First-principles data

compound; space group; case; functional; remark; result
PdSn4; Ccce; (001) surface, 6.4 Å film; DFT (PBEsol); -; "mean distance to the nearest neighbour 2.638 Å; distance between the film's outermost nuclei 4.923 Å; shortest distance between two atoms 2.614 Å"
AlIn2P2Sb; Imm2, No. 44; -; DFT (r2SCAN); -; hole mass (harmonic mean over directions) 0.176 m_e
PbMgO2; P4/nmm; (100) surface, 8.0 Å film; PBE+D3; -; surface energy 1.2 J/m²
CdMg2O6Zn3; Cm, No. 8; neutral antisite Cd on the Mg sublattice (Cd_Mg) (site 1 of 2), supercell of 24 atoms; DFT (r2SCAN); -; "calculated widest gap near the Fermi level 1.054 eV; calculated gap between filled and empty levels 1.054 eV"
ordered AlP0.5As0.5; Cm, No. 8; neutral Al-site vacancy (V_Al) (site 2 of 6), 48-atom supercell, referenced to the pure elements; MACE-MPA-0 (machine-learned potential); -; formation energy 3.5 eV
CoFeNiPt; Pmmm, No. 47; -; DFT (LDA); -; "density of states within about 0.4 eV of the Fermi level 0.958 states/eV per atom; spin polarisation near the Fermi level -29.12 %; largest spin moment on one atom 2.744 μB"
Cu2Ni3Sn2; C2/m, No. 12; (001) facet, 14.5 Å thick film; DFT (PBE); -; work function 4.2 eV
MoSeTe; Pm, No. 6; -; r2SCAN+rVV10; doubtful: it includes the strain energy of another functional's geometry; formation energy -0.5 eV per atom
GeMgO6Sn2; R3, No. 146; -; MACE-MPA-0 (machine-learned potential); -; "shear modulus (Hill average) 41.81 GPa; Young's modulus (Hill average) 112.9 GPa; elastic constant C11 209.2 GPa; elastic constant C12 133.6 GPa; elastic constant C13 82.59 GPa; elastic constant C33 154.0 GPa"
Na8Se3S; Pm-3m; -; DFT (PBEsol); -; "density 2.507 g/cm³; mean distance to the nearest neighbour 2.869 Å; lattice constant a 6.694 Å; mean distance from S to its 8 nearest neighbours 2.855 Å; mean distance from Se to its 8 nearest neighbours 2.914 Å"
ordered Hg0.5Zn0.5F2; Cmmm, No. 65; (100) facet, 14.0 Å thick film; DFT (LDA); -; ionization energy 8.1 eV
CoSbS; P213; Cl substituting for S, 1 in 8; rSCAN; doubtful: it includes the strain energy of another functional's geometry; substitution energy 1.0 eV
NiSi2Zr; Pmn2_1, No. 31; (100) facet, 7.7 Å thick film; DFT (PBE); -; "mean distance to the nearest neighbour 2.433 Å; distance between the film's outermost nuclei 6.086 Å; shortest distance between two atoms 2.305 Å"
CrOCl; -; Fe substituting for Cr in a sheet, 1 in 8; DFT (PBEsol); doubtful: the moment doesn't fit the electron count, so bands are partly filled on this k-mesh; "net spin moment of the cell 25.17 μB; largest spin moment on one atom 3.511 μB"
AuIrNi2; Pmmm, No. 47; (110) facet, 6.5 Å thick film; DFT (PBE); -; "mean distance to the nearest neighbour 2.559 Å; distance between the film's outermost nuclei 4.669 Å; shortest distance between two atoms 2.472 Å"
ordered Hg0.4Zn0.6S; -; (11-20) film, thickness t ≈ 8 Å (ordered-cell indices), Se substitution at the outermost S sites; DFT (LDA); -; electron affinity 4.4 eV
Cl7Mn2Rb3; I4/mmm, No. 139; O at the Cl position (O_Cl) (site 3 of 3), 7.14% O doping; DFT (PBE); -; "calculated widest gap near the Fermi level 0.572 eV; calculated gap between filled and empty levels 0.187 eV"
L12 TiZn3; Pm-3m; (111) surface, 8.9 Å film; DFT (LDA); doubtful: it includes the strain energy of another functional's geometry; surface energy 1.7 J/m²
LaNaS2; I4_1/amd, No. 141; (110) facet, 8.1 Å thick film; HSE06@PBE; -; calculated band gap 3.6 eV
AsTa; -; (100) film, ca. 9 Å thick; DFT (PBE); -; work function 4.7 eV
Pt4TeS3Se4; -; sheet; DFT (PBEsol); doubtful; electron affinity 4.4 eV
AsBrSn2; Pmn2_1, No. 31; sheet, 1 layer thick; rev-vdW-DF2; -; ionization energy 5.3 eV
L10 CuNi; -; (110) facet, 14.0 Å thick film; PW91; doubtful; density of states within about 0.2 eV of the Fermi level 1.276 states/eV per atom
Hg2SeTe; R3m; (11-20) surface, 6.9 Å film; DFT (r2SCAN); -; calculated band gap 0.9 eV